Computed values

[rev-vdW-DF2] Tl₃As₅O₉ (P31m, #157), nanosheet, thickness of 2 layers (remark: doubtful): vacuum work function = 7.52 eV
[PBE+D3(BJ)] CdO (Fm-3m), (001) surface, 16.5 Å film (remark: doubtful): vacuum work function = 4.87 eV
[PW91] (112̄0)-oriented hexagonal InN surface, film thickness 7.1 Å (remark: doubtful: it includes the strain energy of another functional's geometry): γ_surf = 1.37 J m-2
[HSE06@PBE] (010)-oriented gamma-AlH₃ surface, film thickness 11.1 Å: electron affinity χ = 3.00 eV
[LDA] MgO (Fm-3m), (110) surface, 13.5 Å film: calculated min. direct gap = 2.211 eV [experiment: bulk MgO (magnesia, Fm-3m): band gap 7.8 eV]
[MACE-MPA-0 (machine-learned potential)] LiYCu₄ (F4̄3m, #216), silver atom occupying a copper lattice site (Ag_Cu), 1/16 substitution: substitution energy = 0.13 eV
[HSE06@PBE] (100)-oriented monoclinic Ga₂O₃ surface, film thickness 11.8 Å: E_vac − E_VBM = 8.31 eV
[PET-MAD-S 1.6+D3(BJ) (machine-learned potential)] Sb₂STe₂ (P1, #1), neutral tellurium on the sulfur site (Te_S) (site 1 of 3), supercell size: 30 atoms, reference: pure elements: energy of formation = 0.08 eV
[GGA-PBEsol] Ti₂SnN₃Br (P4/mmm, #123): softest optical mode frequency at q = 0 (negative if unstable) = 73.50 cm^-1
[GGA-PBEsol] In₂GaSb₃ (P3m1, #156), neutral antimony on the indium site (Sb_In) (site 1 of 2), calculated in a cell of 24 atoms: mean radial displacement of the defect's first coordination shell (positive outward) = 0.125 angstrom, displacement d_max of the most displaced host atom = 0.188 angstrom
[GGA-PBE] (112̄0)-oriented InAlPSb surface (P3m1, #156), film thickness 4.3 Å: E_vac − E_VBM = 5.27 eV
[GFN1-xTB (tight binding)] Al₂InGa₉N₁₂ (Cm, #8): cell volume per atom = 13.2 Å³/atom